[SevenNet-l3i5 (machine-learned potential)] Cs₂F₆Ir (space group Fm3̄m), neutral Cs vacancy (VCs), 36-atom cell, chemical potentials of the pure elements: energy of formation = 4.21 eV
[r2SCAN] CoFe₂(101̄0) (space group P3̄m1), slab thickness = 10.3 Å: net spin moment = 2.48 Bohr magnetons per atom
[optB88-vdW] Ni₈Ta₅(101̄1) (space group R3̄m), slab thickness = 12.2 Å (remark: doubtful: it includes the strain energy of another functional's geometry): γ_surf = 2.85 J m-2
[PBEsol] TiPd2O6 (space group P-31m): average volume per atom = 10.2 Å^3/atom
[PBEsol] Cu₅Ga₇Sc (space group C2), neutral Ga vacancy (VGa) (next to 6 Cu, 7 Ga and 1 Sc), 26 atoms per supercell: DOS near E_F (about ±0.4 eV) = 0.305 states/eV per atom
[PET-OMat-S (machine-learned potential)] ordered Sn₀.₅Ge₀.₅(100) (space group P2₁), slab thickness 12.6 Å, H-passivated: surface energy γ relative to the bulk crystal and gas-phase H₂ = 0.410 J m-2
[mBEEF] AuNa₂Sn₃ (space group P6₃/mmc), neutral Sn antisite on the Au site (SnAu), 24-atom cell, chemical potentials of the pure elements (remark: doubtful: it includes the strain energy of another functional's geometry): energy of formation = 1.41 eV
[HSE06] Mg4Pd2Ag3 (space group P-3m1), (10-10) surface, 7.8 Å film (remark: doubtful): DOS near E_F (about ±0.2 eV) = 0.302 states/eV per atom
[HLE17] H4MnPO5F (space group P-1), neutral H vacancy (site 2 of 4), 24-atom cell: total spin moment per cell = 9 μ_B, highest spin moment of any atom = 4.683 μ_B
[PBEsol] Nb₂Ni₆Ta₅, (101̄1) surface slab, ~8 Å thick, indexed on the ordered crystal's axes, outermost Nb replaced by V: DOS near E_F (about ±0.2 eV) = 1.234 states/eV per atom
[LDA] GaAl4P2As3 (space group R3m), neutral P-on-As antisite (site 2 of 3), 70-atom cell: theoretical largest eigenvalue gap in the neighborhood of the Fermi level = 1.179 eV, theoretical HOMO-LUMO gap = 1.179 eV
[PBEsol] Ag2GaAl6 (space group C2/m), (100) surface, 12.7 Å film: work function = 4.05 eV
[LDA] CoSiTa (space group F4̄3m), Ta-site vanadium, 1 in every 8 substituted (remark: doubtful: it includes the strain energy of another functional's geometry): substitution energy = 0.44 eV
[r2SCAN+D3(BJ)-ATM] SrCa3Ru2Ga2 (space group Cm) (remark: doubtful: it includes the strain energy of another functional's geometry): energy relative to the composition-weighted average of Sr₂RuGa and Ca₂RuGa in their R3m forms = 2.722 meV/atom
[PBEsol] Ag₂InMgSr₁₂ (space group Cmmm) (remark: doubtful: it relaxed to a cell whose proportions differ from the given one's by over 8%): DOS near E_F (about ±0.4 eV) = 1.010 states/eV per atom, energy relative to the composition-weighted average of Sr₆AgIn and Sr₆AgMg in their I4/mmm forms = -1.108 meV/atom
[vdW-DF-C09] In4SeS3, sheet: E_form = -0.53 eV atom⁻¹
[PBEsol] BaCrO₄(110) (space group I4₁/amd), slab thickness = 8.3 Å: γ_surf = 0.35 J m-2
[HSE12] Mg2Sc2Ag3 (space group R-3m), W substituting for Sc, 1 in 8: DOS near E_F (about ±0.4 eV) = 0.427 states/eV per atom
[r2SCAN] Zr3Ni4Si2 (space group P-62m): unit cell dimension a = 6.326 Å, unit-cell parameter c = 3.825 Å, crystallographic density D_x = 7.073 g cm⁻³, mean nearest-neighbour distance = 2.456 Å, minimum interatomic distance = 2.438 Å
[LDA] Al₅Pt (space group I4/mcm), Pt-site Au (AuPt), 1 in every 4 substituted (remark: doubtful): DOS near E_F (about ±0.4 eV) = 0.220 states/eV per atom
[rVV10] In2TeSe (space group Cm), sheet, 1 layer (remark: doubtful): electron affinity = 4.17 eV
[DD-r2SCANH] AsBa₂Na₃Sb₂Sr (space group Amm2): theoretical bandgap energy = 1.69 eV
[PBEsol] RhGa4 (space group P-421c), (001) surface, 9.7 Å film: work function = 4.42 eV
[PET-MAD-S 1.6 (machine-learned potential)] GePtTe (space group Pca2₁): lowest optical phonon frequency at Γ (imaginary shown as negative) = 81.75 1/cm
[HSE12] BaCa2Zn2Ga2 (space group R-3m): DOS near E_F (about ±0.4 eV) = 0.297 states/eV per atom
[r2SCAN] In₃N₂P (space group P1), N-site O (ON) (site 3 of 4), 1 in every 8 substituted: substitution energy = -2.39 eV
[r2SCAN+SOC] LaMgSn(100) (space group P4/nmm), slab thickness = 4.6 Å: DOS near E_F (about ±0.2 eV) = 0.930 states/eV per atom
[HSE06] B11 AgTi(101) (space group P4/nmm), slab thickness = 13.5 Å (remark: doubtful): DOS near E_F (about ±0.2 eV) = 0.424 states/eV per atom
[PBEsol] CoTi₅ (space group P6₃/mmc): DOS near E_F (about ±0.4 eV) = 1.205 states/eV per atom, arithmetic mean of the Voigt and Reuss shear moduli = 53.35 GPa, polycrystalline Young's modulus (Hill) = 141.1 GPa, elastic tensor component C11 = 206.2 GPa, elastic tensor component C12 = 81.53 GPa, elastic tensor component C13 = 105.3 GPa
[r2SCAN+SOC] Au₆Pd₇Sn₃ (space group P4/mmm): DOS near E_F (about ±0.4 eV) = 0.352 states/eV per atom
[r2SCAN+D3(BJ)] H₃RbSi(010) (space group P2₁/m), slab thickness = 13.4 Å: γ_surf = 0.22 J m-2
[EAM (force field)] Co4Pd3Pt2Ni4 (space group Cm): speed of sound (shear waves, polycrystal) = 2.104 km s⁻¹, Θ_D (elastic) = 304.1 K